Calculated properties

Compound	Space group	System	Functional	DOS near EF (about ±0.4 eV) [states/eV per atom]
cubic Cr2Al3	P4132	-	hybrid DFT (HSE06)	0.516
rhombohedral Hf5ZrN6	R32	neutral interstitial N, 48-atom host supercell	DFT-PBEsol	0.239
purple plague (AuAl2)	Fm-3m	Sn substituting for Al, 1 in 16	SCAN	0.266
orthorhombic Pd8GaGe2	Immm	Cd on the Pd site (next to 2 Ga, 2 Ge and 7 Pd), dopant: Cd, 4.17%	hybrid DFT (HSE06)	0.238